Calculated properties

adsorbed atomic Cl on Si-terminated, (112)-oriented tetragonal MoSi2 predosed with F to a coverage of 16.9 × 10¹⁴ atoms/cm², surface cell area 1.24 nm²
functional: rev-vdW-DF2
remark: this method missed its lab check on clean surfaces; the surface itself rearranges; the layer rearranges into a higher form than its reference, and a lower one may exist; the layer has a lower arrangement that the search missed; may include a further rebuilding of the surface
chemisorption or physisorption energy (negative if bound): -2.43 eV
adsorption energy relative to that on the clean surface (positive = destabilized): 1.35 eV

Q³ α-cristobalite SiO2(101) surface (4.9 SiOH nm⁻²), band of the bend of CH bonded to two O (mixed with the antisymmetric O-C stretch of CH bonded to two O; the higher in wavenumber of 2 such; one mode per cell) at the reacting site after the step O-Ru(C5H5)* + HCOOH → O-Ru(O2CH)* + CpH (earlier: RuCp2 binds at O-H and loses Cp as CpH), cell area 1.6 nm²
functional: PBEsol
remark: not checked against measurements; the product may have lower forms
integrated IR absorption intensity per cell, polarised along the surface normal: 1.3 km/mol

hafnon (hafnium orthosilicate), substitutional Ti impurity at the Hf site, net spin moment: 1 μB for charge -1, 2 μB for charge -2
functional: r2SCAN
remark: from an extrapolated curve; such values missed their lab check
lattice relaxation energy in charge state -2, starting from the relaxed structure of charge state -1: 0.90 eV
electron–phonon coupling strength (Huang–Rhys factor) in charge state -2, from the geometry of charge state -1: 21

Al3Hf (I4/mmm), freestanding 2.88-nm-thick (001)-oriented thin film, D022-ordered, 13-monolayer slab, Al termination at both surfaces
functional: r2SCAN
relaxed interlayer distance between layers 1 and 2 from the top: 2.130 Å
relaxed interlayer distance between layers 2 and 3 from the top: 2.157 Å
relaxed interlayer distance between layers 3 and 4 from the top: 2.230 Å

clean hexagonal 4H-SiC(11-20), B atom (in BCl2; bonded to 2 Cl, and to C of the surface) of reacted BCl3 (split into BCl2 (on C and Si) and Cl (on Si)), surface concentration Γ = 0.93 nm⁻²
functional: r2SCAN ΔSCF on r2SCAN+rVV10 geometries
remark: its lab check passed, but had no case like this; other products may be lower; less sure, as electrons probably drifted into a level that the hole pulls down
E_B(B 1s) (adsorbate-free surface E_vac = 0, calibrated to one experimental line): 196.98 eV

gas-phase oxidative-addition pathway from Mo(CH2CHCHCH2)2 + SiH4 to MoH(CH2CHCHCH2)2(SiH3)
functional: ωB97X-D3(BJ)
atomic charge of Mo in the first reactant from Hirshfeld population analysis: 0.45 e
length of the reacting Si–H bond in the second reactant: 1.48 Å
Si–H Mayer bond order in the second reactant (reacting bond): 0.96
Hirshfeld partial charge on the Si atom of the second reactant: 0.29 e

pristine p(2×2)-reconstructed Ge(100) with buckled dimers, surface Ge atom (bonded to 3 Ge, and to Ga of the adsorbate; 0.2 Å below the adsorbate-free surface's top heavy atom) beside intact adsorbed GaMe3, surface concentration Γ = 0.78 nm⁻²
functional: r2SCAN+rVV10
remark: at best metastable, as a reacted form is lower
smallest bonded Ge–Ge distance: 2.49 Å
longest Ge–Ge bond length: 2.50 Å
Ge–Ga bond length to the adsorbate: 2.67 Å

zinc-blende gallium(III) phosphide (F-43m), substitutional Hf impurity at the Ga site, net spin moment: 0 μB for charge +1, 1 μB for charge 0
functional: DD-r2SCAN
E(0/+) - E_VBM: 1.55 eV
E_CBM - E(0/+): 0.80 eV

niobium metal (2 1 1) (Im-3m), topmost Nb site, optimized 1×1 slab, 16.2 Å thick, cut between layers with spacing d = 1.35 Å
functional: r2SCAN
remark: r2SCAN probably overstates the clean faces' magnetism
outward displacement from the ideal bulk position: -0.22 Å
lateral atomic relaxation from the bulk-truncated position: 0.21 Å
Bader charge: -0.17 e
d_min(Nb-Nb): 2.613 Å

AlH(CH3) on Al/Sc-terminated Al3Sc(111) with 4.3 preadsorbed N(CH3)2 per nm², surface cell area 1.16 nm²
functional: rev-vdW-DF2
remark: this method missed its lab check on clean surfaces; the layer rearranges into a higher form than its reference, and a lower one may exist
formation energy relative to Al(s) and CH4(g): -0.47 eV

interstitial H in amorphous In-Sn-Zn oxide (In:Sn:Zn = 1:1:1), 150-atom sample no. 6
functional: HSE06 (relaxed in HSE06) + transition-state theory with r2SCAN prefactors
remark: a learned potential made the glass; the activation energy is too high, to judge by measurements on In-Ga-Zn oxides
log10 of the defect diffusion coefficient in cm²/s for charge state +1 at 100 °C: -19.9
log10 of the defect diffusion coefficient in cm²/s for charge state +1 at 200 °C: -16.0
log10 of the defect diffusion coefficient in cm²/s for charge state +1 at 300 °C: -13.4
log10 of the defect diffusion coefficient in cm²/s for charge state +1 at 400 °C: -11.5

reaction intermediate of WOF4 + Al(CH3)2Cl → WOClF3 + Al(CH3)2F (ligand exchange, gas phase), spin singlet, original and newly formed bonds coexisting
functional: PBE0-D3(BJ)//ωB97X-D3(BJ)
remark: not checked against measurements
enthalpy change from the free reactants at 298 K: -98.4 kJ mol⁻¹